Calculated properties

CH₃OH(ads) on the mixed Si–Ti termination of C54-TiSi₂(131) (unit cell edges a < b < c)
functional: rev-vdW-DF2
closest O(ads)–Ti(surf) contact: 2.12 Å
C–H bond distance in the adsorbate: 1.10 Å
C–O bond distance in the adsorbate: 1.45 Å
O–H bond distance in the adsorbate: 0.98 Å

gas-phase conversion of MoCl₅ to Mo(CH₃CH₂O)Cl₄ via protonolysis by CH₃CH₂OH with release of HCl
functional: r2SCAN-D4//ωB97X-D3(BJ)
remark: the same calculation in ωB97M-V missed its lab check on transition metals' reaction enthalpies
ΔrH(298 K): -48.5 kJ mol⁻¹